Task: estimate the MS-B86bl result for Cu4RuNb [F-43m].
Answer: E_form 0.0 eV per atom

Q: What does r2SCAN give for Al3Cu2Sr [P6/mmm]?
A: The E_form is -0.3 eV per atom.

Task: estimate the WC result for SnSr2 [Fm-3m].
Answer: E_form -0.6 eV per atom

Q: What does PBEsol give for PdRh2Nb [P4/mmm]?
A: The E_form is -0.5 eV per atom.

Q: What does vdW-DF-C09 give for Al2OsTi [F-43m] (remark: doubtful: it includes the strain energy of another functional's geometry)?
A: The E_form is -0.5 eV per atom.

Q: What does PET-MAD-S 1.6 (machine-learned potential) give for Ca2Zn3Se4Te [R3m]?
A: The E_form is -1.1 eV per atom.

Q: What does SevenNet-l3i5 (machine-learned potential) give for LiAuK2S2 [C2/m]?
A: The E_form is -0.9 eV per atom.

Q: What does HSE06 give for Pt3YP [I4mm]?
A: The E_form is -1.2 eV per atom.

Task: estimate the r2SCAN result for NiZn3Ru4P4 [P-43m].
Answer: E_form -0.2 eV per atom

Task: estimate the PBEsol result for beryllium telluride [F-43m].
Answer: E_form -0.4 eV per atom

Task: estimate the r2SCAN result for ScZnRbBr6 [P312].
Answer: E_form -1.8 eV per atom

Task: estimate the HSE06 result for CdAg2SiS4 [I-42m].
Answer: E_form -0.6 eV per atom

Q: What does r2SCAN give for PbSnGa2Sr3 [Imm2]?
A: The E_form is -0.7 eV per atom.

Task: estimate the rSCAN result for Al2CaAs2 [R-3m] (remark: doubtful: it includes the strain energy of another functional's geometry).
Answer: E_form -0.8 eV per atom

Task: estimate the r2SCAN result for Al4Ag3CuMg4 [P2/m].
Answer: E_form -0.2 eV per atom

Q: What does LDA give for Pb2GeSi5 [P3m1]?
A: The E_form is 0.4 eV per atom.

Task: estimate the HSE06 result for YCaSe2 [P4/mmm] (remark: doubtful: it includes the strain energy of another functional's geometry).
Answer: E_form -2.1 eV per atom

Task: estimate the WC result for Ga4AlP2N2Sb [Imm2] (remark: doubtful: it includes the strain energy of another functional's geometry).
Answer: E_form -0.3 eV per atom

Q: What does r2SCAN give for PbC2N2S2 [P-1] (remark: doubtful: it includes the strain energy of another functional's geometry)?
A: The E_form is 0.0 eV per atom.
When PbC2N2S2 (C2/c) is measured, the formation enthalpy is 115.06 kJ/mol, or 0.17036 eV/atom.

Task: estimate the HSE06 result for Sc2Ca2Si2O [I4/mmm] (remark: doubtful: it includes the strain energy of another functional's geometry).
Answer: E_form -1.4 eV per atom

Q: What does optB88-vdW give for AgRu3Ti4 [Pmmm] (remark: doubtful: it includes the strain energy of another functional's geometry)?
A: The E_form is -0.5 eV per atom.

Q: What does r2SCAN give for Ga2SeS [P2/m] (remark: doubtful: it includes the strain energy of another functional's geometry)?
A: The E_form is -0.7 eV per atom.

Q: What does HSE06 give for HfSTe [P-6m2] (remark: doubtful: it includes the strain energy of another functional's geometry)?
A: The E_form is -1.1 eV per atom.

Q: What does SevenNet-0+D3(BJ) (machine-learned potential) give for Zn2CaH3O3F3 [Cm]?
A: The E_form is -2.0 eV per atom.

Task: estimate the r2SCAN result for Ti6AlGaC2 [Fm-3m].
Answer: E_form -0.7 eV per atom

Q: What does LDA give for Li3BiSe3S [Cm]?
A: The E_form is -0.7 eV per atom.

Q: What does TM give for BaWF6 [R-3m] (remark: doubtful: a missing or small moment may come from starting with too little spin, or none)?
A: The E_form is -2.9 eV per atom.

Task: estimate the HSE06 result for Sc3C [R-3m] (remark: doubtful: it includes the strain energy of another functional's geometry).
Answer: E_form -0.4 eV per atom

Q: What does r2SCAN give for Ge3Sn3C2 [Cm]?
A: The E_form is 0.6 eV per atom.

Task: estimate the PBEsol result for VTa3C4 [Pm-3m].
Answer: E_form -0.6 eV per atom

Q: What does HSE06+D3(BJ) give for HfPt2SSe5 [P3m1] (remark: doubtful: it includes the strain energy of another functional's geometry)?
A: The E_form is -0.8 eV per atom.

Q: What does AM05 give for Cu2AuIn [P4/mmm]?
A: The E_form is 0.0 eV per atom.